First-principles data

a monolayer of SnSe isostructural with SnS (at -2% strain along the zigzag axis with the other axis held, uniform polarization reversal at fixed lattice, s is the path length over all atoms) was studied in r²SCAN+rVV10 (remark: not checked against measurements), where its energy at a distance of 0.1 Å along the path minus the initial energy equals 9.8 meV per 4-atom cell, its energy at a distance of 0.19 Å along the path minus the initial energy equals 31.8 meV per 4-atom cell, its energy at a distance of 0.29 Å along the path minus the initial energy equals 55.8 meV per 4-atom cell, its energy at a distance of 0.39 Å along the path minus the initial energy equals 63.8 meV per 4-atom cell and its energy at a distance of 0.53 Å along the path minus the initial energy equals 60.8 meV per 4-atom cell.